Calculated properties

Calculations on TiAg₃ (space group I4/mmm) with PBEsol yield an elastic modulus C12 of 99.62 GPa, an elastic modulus C13 of 121.9 GPa, an elastic modulus C33 of 147.0 GPa, an elastic modulus C44 of 83.22 GPa, a max. atomic spin moment ms of 0.393 Bohr magnetons and a ν_VRH of 0.355.

Calculations on C₆H₅ClN₂ (space group P1̄) with r2SCAN+D3(BJ) yield a calculated smallest direct gap of 2.623 eV.

With PBEsol, we obtain for FrCrS2 (space group R-3m) a θD from the mean sound velocity of 282.7 K.

With r2SCAN, we obtain for PdAu₆Sn (space group I4/mmm) (on the lattice of PdAu6Ga) a bulk modulus B of 184 GPa.